HSE06 run on MgTiZn6 in P4/mmm (remark: doubtful: it includes the strain energy of another functional's geometry) finished: ΔHf = -0.07 eV atom⁻¹
r2SCAN run on NaFeS3 in R-3, (0001) biaxial strain, ε∥ = +2%, ε⊥ = 0 finished: elastic strain energy = 7.444 meV per atom, mean in-plane stress σ∥ (positive = tensile) = 2.965 GPa
r2SCAN run on ZnIn6SiN8 in P-42m (remark: without LO-TO splitting) finished: ω_max(Γ) = 748 cm⁻¹
WC run on Zr2InS in R3m finished: DOS within ~0.2 eV of EF = 0.546 states/eV per atom, Fermi velocity averaged over the Fermi surface = 3.890 10⁵ m/s
PET-OMAD-S (machine-learned potential) run on Mo2RhAl in Pmmm finished: cell volume per atom = 14.5 Å^3/atom
optB88-vdW run on Rh2O3(II)-type indium(III) oxide, under uniaxial strain of +1.5% in the [010] direction, other dimensions fixed finished: calculated bandgap = 0.92 eV; vs experimental value: unstrained In2O3 (bixbyite): band gap = 2.9 eV (direct, dipole-forbidden)
HSE06+BSE run on TlNbO4 in P2/c finished: refractive index n at 589 nm with electron-hole interaction = 2.564
PBEsol run on scandium orthophosphate in P2/c finished: ΔHf = -2.68 eV atom⁻¹
PBEsol run on AuCuGa4 in P4/mmm finished: compression modulus = 88 GPa
PET-OMat-S (machine-learned potential) run on ScIr2In in P4/mmm (remark: without LO-TO splitting) finished: ω_max(Γ) = 236 cm⁻¹
PBEsol run on Ti3Ir2Pd in P4/mmm finished: elastic constant C33 = 304.5 GPa, elastic constant C44 = 79.47 GPa, polarization-averaged intraband plasma energy = 4.802 eV, unscreened plasma energy in the basal plane = 5.236 eV, unscreened plasma frequency along c = 3.786 eV, ρ0λ averaged over transport directions = 8.300 10⁻¹⁶ Ω m²
PET-OMat-S (machine-learned potential) run on TiNbAgAl5 in P4/mmm finished: isotropic shear modulus μ (Hill approximation) = 65.95 GPa, Hill-averaged Young's modulus = 165.5 GPa, elastic constant C11 = 181.4 GPa, elastic constant C12 = 103.7 GPa, elastic constant C13 = 61.39 GPa, elastic constant C33 = 198.1 GPa
LDA run on MgSn2Zn2O5 in R3m (remark: doubtful: it includes the strain energy of another functional's geometry) finished: ΔHf = -1.50 eV atom⁻¹
PBEsol run on ordered Mg0.4Cd0.6S0.8Te0.2 in R3m, using the Mg2Zn3S4Te cell parameters finished: lowest zone-centre optic mode frequency (negative when imaginary) = -29.10 cm⁻¹
r2SCAN run on RbSr2O6I in R-3 finished: a-axis length = 6.297 Å, c-axis length = 14.43 Å, crystal density = 4.862 g/cm³, nearest-neighbor distance averaged over all atoms = 2.092 Å, avg. distance from Sr to its 6 NNs = 2.577 Å
MACE-MPA-0 (machine-learned potential) run on LaFeNiSi2 in I-4m2 finished: cell volume per atom = 16.3 Å^3/atom
r2SCAN run on ordered Mo2.5W0.5Co in P-4m2 finished: total magnetic moment per atom = 0.55 μ_B/atom
r2SCAN+D3(BJ) run on RbSrH2F in P4/mmm finished: CBM effective mass = 0.49 m₀
PBEsol run on Cs2KAc3Te6 in C2/m finished: average high-frequency dielectric constant = 5.867, direction-averaged n(0) = 2.422
LDA run on ZrPt2Ni in P4/mmm finished: ΔHf = -0.91 eV atom⁻¹
HSE06 run on lanthanum diselenide in C2/m finished: Se-site bond distance averaged over the first neighbor shell = 2.904 Å
HSE06 run on aluminium monoxide in I4/mmm finished: calculated direct band gap = 4.310 eV
PBEsol run on TiMo2Sn in Ama2 finished: Debye temperature (elastic) = 412.9 K
LAK run on GaH3 in Immm, on the lattice of AlH3 finished: calculated bandgap = 0.00 eV